{"compound": "Co adatom on Ag(110)", "method": "r2SCAN+rVV10", "remark": "the adatom is metastable, as it's lower once it enters or rearranges the surface", "d_min(adatom–Ag) at the lowest-energy adsorption site [angstrom]": 2.52, "adsorption height at the most stable site, measured from the clean surface's topmost atom [angstrom]": 1.02, "net atomic charge from Bader analysis at the most stable site [e]": 0.23, "adatom spin moment magnitude (Hirshfeld) at the preferred adsorption site [Bohr magnetons]": 2.09}